formula & system & method & remark & result \\
\hline
surface step SiCl$_{3}$OH* → SiCl$_{3}$* + OH* on molybdenum/silicon-terminated tetragonal MoSi$_{2}$(110) & - & rev-vdW-DF2 & not checked against measurements & energy of reaction with all species adsorbed separately 0.17 eV \\
(111) surface of nickel carrying 1.2 I per nm² on the terrace & etch step *NiI + *I → NiI2(g) (the Ni is an adatom, and takes I from the terrace), lateral cell area of 0.83 nm² & rev-vdW-DF2//r2SCAN+rVV10 & not checked against measurements; the open-shell product is less sure & energy change of reaction through to fully separated products 3.79 eV; energy of the desorbed gaseous product relative to its adsorbed state 4.08 eV \\